Computed values

amorphous phase of In-Ga-Zn-O with 3:2:1 cation stoichiometry, nearest metal to an H on metal at an O vacancy holding one H (charge +1) by r2SCAN ΔSCF (remark: not checked against measurements; a learned potential made the glass; some sites include a lasting rearrangement of the glass) -> 1σ width of the Ga 2p core-level shift (CLS) distribution for the 13 sites where that species is Ga 0.29 eV, 1σ width of the In 3d core-level shift (CLS) distribution for the 10 sites where that species is In 0.28 eV
a-Ga-Zn-O (cation ratio Ga:Zn = 1:5), nearest metal to an H on metal at an O vacancy holding one H (charge +1) by HSE06 ΔSCF on r2SCAN geometries (remark: not checked against measurements; a learned potential made the glass; some sites include a lasting rearrangement of the glass) -> 1σ width of the Ga 2p core-level shift (CLS) distribution for the 10 sites where that species is Ga 0.34 eV, 1σ width of the Zn 2p core-level shift (CLS) distribution for the 12 sites where that species is Zn 0.28 eV
a-In-Ga-O (cation ratio In:Ga = 1:5), nearest metal to an H on metal at an O vacancy holding one H (charge +1) by r2SCAN ΔSCF (remark: not checked against measurements; a learned potential made the glass; some sites aren't minima in HSE06; some sites include a lasting rearrangement of the glass) -> 1σ width of the Ga 2p core-level shift (CLS) distribution for the 24 sites where that species is Ga 0.34 eV